PBEsol gives a (100) film of Ba2OHI (about 12 Å thick (on the ordered crystal's own axes), with Pb for the outermost Ba) an electron affinity of 2.4 eV. GAM predicts that the (110) surface of Sb6S2Te7 (C2/m) (8.2 Å film) has an electron affinity of 4.2 eV. r²SCAN gives orthorhombic ordered Ga0.5Al0.5As0.5Sb0.5(100) (Pmm2) (18.8 Å film) an electron affinity of 4.0 eV. r2SCAN+D3(BJ) predicts that a sheet of Pd2Se3 (Cmcm) (3 layers) has an electron affinity of 4.5 eV. HSE06 predicts that the (10-10) surface of 4H-SiC (P63mc) (5.3 Å film, hydrogen-capped) has an electron affinity of 1.5 eV. mBEEF predicts that the (010) surface of Pb5SSe3Te (Cm) (8.7 Å film) has an electron affinity of 3.5 eV. HSE06 predicts that monoclinic BiMnSe3(010) (P21/m) (3.6 Å film) (remark: doubtful) has an electron affinity of 5.0 eV. HSE06 predicts that the (111) surface of ceria (CeO2) (Fm-3m) (15.6 Å film) has an electron affinity of 3.7 eV. Measurements on CeO2 (Fm-3m) find an electron affinity of 4 eV (from conduction band minimum versus vacuum). PBEsol predicts that trigonal LaLuO3(11-20) (P3m1) (7.5 Å film) has an electron affinity of 1.4 eV. r²SCAN predicts that tetragonal Rb2Hg2SnI4(101) (I4/mmm) (6.3 Å film) has an electron affinity of 3.4 eV. HISS predicts that monoclinic CuBiO2(010) (C2/m) (7.2 Å film) has an electron affinity of 2.7 eV. r²SCAN predicts that the (100) surface of CuInTe2 (Pmn21) (8.8 Å film) has an electron affinity of 4.0 eV. vdW-DF3-opt1 gives orthorhombic LiO2(001) (Pbca) (3.7 Å film) an electron affinity of 5.5 eV. LDA predicts that tetragonal Rb2AgBiCl6(100) (I4/m) (14.6 Å film) has an electron affinity of 4.0 eV. HISS+SOC predicts that orthorhombic RbIO3(110) (Pmn21) (10.9 Å film) has an electron affinity of 1.8 eV. HISS predicts that a (111)-oriented film of Rb2ZrBr6 (about 12 Å thick (on the ordered crystal's own axes), with Tl for the outermost Rb) has an electron affinity of 3.7 eV. PBEsol predicts that orthorhombic Cs3AuGe4(100) (Pmmn) (17.8 Å film) has an electron affinity of 2.2 eV. HISS gives trigonal BaIrSbO6(11-20) (P312) (10.6 Å film) an electron affinity of 4.6 eV. r²SCAN gives orthorhombic GaAlS3(010) (Pnma) (3.6 Å film) an electron affinity of 3.7 eV. MS-B86bl gives orthorhombic SrS3(100) (Aea2) (13.5 Å film) (remark: doubtful: this method may have relaxed the cell to another structure than the given one) an electron affinity of 3.1 eV. r2SCAN+rVV10 gives trigonal Pb3Sn3S2Se4(10-10) (P-3m1) (7.3 Å film) an electron affinity of 4.2 eV. r²SCAN gives trigonal NaCuBrI(11-20) (P3m1) (8.7 Å film) an electron affinity of 2.3 eV. r2SCAN+SOC predicts that trigonal HgSbAs(11-20) (P3m1) (4.0 Å film) has an electron affinity of 4.4 eV. PBEsol predicts that the (11-20) surface of BaMnWO6 (P312) (5.1 Å film) has an electron affinity of 4.9 eV.